formula; case; method; remark; s-channel spin population in the atom's projector augmented-wave sphere [electrons]; p-projected spin density integrated over the atomic PAW sphere [electrons]; d-orbital spin population in the atom's PAW sphere [electrons]
amorphous In-Ga-O with In:Ga = 1:1; "In atom (neighbours O at 2.04, 2.05, 2.11 and 2.14 Å; nearest metal Ga at 3.37 Å; 4.79 Å from the defect) at an O vacancy (charge +1; the missing O was bonded to 3 Ga; nearest metals Ga at 1.9 Å, Ga at 2.2 Å, Ga at 2.2 Å, Ga at 3.3 Å and In at 3.3 Å)"; r²SCAN; "a learned potential made the glass; it may ionize in a larger cell; this form is never the stable one in HSE06"; 0.006; 0.002; 0.002
a-InGaZnO4 obtained at a quenching rate of 270 K ps⁻¹; "In atom (neighbours O at 2.13, 2.18, 2.19, 2.21 and 2.22 Å; nearest metal Zn at 3.12 Å; 2.1 Å from the defect) at an O vacancy (charge +1; the missing O was bonded to 1 In, 1 Ga and 2 Zn; nearest metals Ga at 1.8 Å, In at 2.1 Å, Zn at 2.3 Å, Zn at 2.5 Å and In at 3.6 Å)"; HSE06 on r2SCAN geometries; "a learned potential made the glass; this form is never the stable one in HSE06"; 0.027; 0.025; 0.010